The (311) facet of Ag (t_film = 12.2 Å) was studied in PBEsol, where its density of electronic states g(E) within roughly 0.2 eV on either side of the Fermi level equals 0.269 states/eV per atom. The (110) facet of TeY5 in P4/mmm (t_film = 13.4 Å) was studied in LDA, where its density of electronic states g(E) within roughly 0.2 eV on either side of the Fermi level equals 1.399 states/eV per atom. Within r2SCAN+rVV10, a sheet of Zr3NbS8 in R-3m (2 layers) is found to have a density of electronic states g(E) within roughly 0.2 eV on either side of the Fermi level of 0.409 states/eV per atom. Y5AuCu4 in P4/mmm was studied in N12, where its density of electronic states g(E) within roughly 0.2 eV on either side of the Fermi level equals 0.615 states/eV per atom. Within HSE06, the (001) facet of Ni8Sb in I4/mmm (t_film = 5.4 Å) (remark: doubtful: the cells may be in different spin or electronic states, so their differences needn't come from the stated change) is found to have a density of electronic states g(E) within roughly 0.2 eV on either side of the Fermi level of 0.308 states/eV per atom, a spin polarisation near the Fermi level of 18.99 % and a largest atomic spin magnetic moment of 0.970 μ_B. Within r2SCAN+SOC, the (101) facet of InPt2Sc3 in P4/mmm (t_film = 12.6 Å) is found to have a density of electronic states g(E) within roughly 0.2 eV on either side of the Fermi level of 0.547 states/eV per atom. Within HSE06, the (001) surface of AuSn3Sb in P21/c (11.9 Å film) (remark: doubtful) is found to have a density of electronic states g(E) within roughly 0.2 eV on either side of the Fermi level of 0.426 states/eV per atom. The (100) facet of CaO2Y2 in I4/mmm (t_film = 9.7 Å) was studied in r2SCAN+D3(BJ) (remark: doubtful), where its density of electronic states g(E) within roughly 0.2 eV on either side of the Fermi level equals 0.592 states/eV per atom. A thin (0001)-oriented layer of Li2NiO2 (≈10 Å thick, Li → Ag substitution at the outermost Li sites) was studied in PBEsol, where its density of electronic states g(E) within roughly 0.2 eV on either side of the Fermi level equals 0.545 states/eV per atom, its spin polarisation near the Fermi level equals 53.05 % and its largest atomic spin magnetic moment equals 1.226 μ_B. Within HSE12s, the (100) facet of Nb7Ru in I4/mmm (t_film = 9.1 Å) is found to have a density of electronic states g(E) within roughly 0.2 eV on either side of the Fermi level of 0.806 states/eV per atom. Within PBEsol+SOC, Os2PuSi2 in I4/mmm is found to have a density of electronic states g(E) within roughly 0.2 eV on either side of the Fermi level of 1.523 states/eV per atom, a largest atomic spin magnetic moment of 4.334 μ_B and a maximum absolute local orbital moment of 2.709 μ_B. Within r²SCAN, the (010) facet of Co2La2Mg in C2/m (t_film = 11.4 Å) is found to have a density of electronic states g(E) within roughly 0.2 eV on either side of the Fermi level of 0.802 states/eV per atom. Within r²SCAN, the (10-10) facet of AsPt in P6_3/mmc (t_film = 10.1 Å) (remark: doubtful) is found to have a density of electronic states g(E) within roughly 0.2 eV on either side of the Fermi level of 0.543 states/eV per atom. Within r²SCAN, the (001) facet of CoGeZr2 in P2_1/m (t_film = 6.9 Å) is found to have a density of electronic states g(E) within roughly 0.2 eV on either side of the Fermi level of 0.853 states/eV per atom. The (100) surface of SrAgIn2Sn in I4mm (4.6 Å film) was studied in r²SCAN, where its density of electronic states g(E) within roughly 0.2 eV on either side of the Fermi level equals 0.518 states/eV per atom. Within PBEsol, Sm2O3 in P-3m1 is found to have a density of electronic states g(E) within roughly 0.2 eV on either side of the Fermi level of 2.505 states/eV per atom, a spin polarisation near the Fermi level of 100 % and a largest atomic spin magnetic moment of 4.932 μ_B.